Computed values

At the HSE06 level, Y2GaAl in P4/mmm shows a computed band gap of 0.00 eV. At the PBEsol level, Sc2Cu3In2 in R-3m shows a near-Fermi-level density of states (DOS, window half-width ≈ 0.2 eV) of 0.627 states/eV per atom, a G<sub>H</sub> of 24.81 GPa, a Young's modulus (Voigt–Reuss–Hill average) of 67.82 GPa, an elastic constant C<sub>11</sub> of 128.5 GPa, an elastic constant C<sub>12</sub> of 67.58 GPa and an elastic constant C<sub>13</sub> of 65.33 GPa. At the AM05 level, TaTiB4 in Pmmm (1 + 1 superlattice) shows a volume of 8.7 A^3/atom. According to MACE-MPA-0 (machine-learned potential), orthorhombic Mg<sub>2</sub>CaS<sub>3</sub> in Immm has a bulk modulus B<sub>0</sub> of 66 GPa. At the r²SCAN level, rhombohedral Pt<sub>2</sub>NiTe<sub>6</sub> in R-3 shows a heat of formation of -0.37 eV atom⁻¹. At the HSE06 level, cubic PbNiRhCd in F-43m (remark: without LO-TO splitting) shows an ω<sub>max</sub>(Γ) of 162 cm-1. At the PBEsol level, monoclinic In<sub>3</sub>P<sub>2</sub>Sb in Cm shows a polycrystalline shear wave velocity of 2.256 km s⁻¹ and a Debye temperature (elastic) of 246.1 K. According to TM, Ag3PS4 in I-42m (remark: doubtful) has a direction-averaged hole mass m<sub>h</sub> (harmonic mean) of 0.746 m_e. According to HSE06, orthorhombic BiSc<sub>4</sub>As<sub>2</sub>Te in Cmmm has a polycrystalline P-wave velocity of 4.948 km s⁻¹, a polycrystalline shear wave velocity of 2.900 km s⁻¹ and a Debye temperature (elastic) of 335.6 K. At the r²SCAN level, tetragonal SnAg<sub>2</sub>CuTe<sub>4</sub> in I-42m shows a mass density of 6.105 g/cm³, an average nearest-neighbour interatomic distance of 2.645 Å, a unit-cell edge length a of 6.146 Å, a unit cell dimension c of 13.08 Å and a mean distance between the copper site and the 4 closest atoms of 2.567 Å. At the r²SCAN level, cubic CaSrCs<sub>2</sub>I<sub>6</sub> in Fm-3m shows a heat of formation of -2.00 eV atom⁻¹. According to vdW-DF3-opt1, Mg2CdZnTe3Se in Pmm2 has a direction-averaged hole mass m<sub>h</sub> (harmonic mean) of 0.567 m_e and a mixing enthalpy with respect to Pmm2 Mg<sub>2</sub>CdZnTe<sub>4</sub> and Pmm2 Mg<sub>2</sub>CdZnSe<sub>4</sub> of 15.11 meV/atom.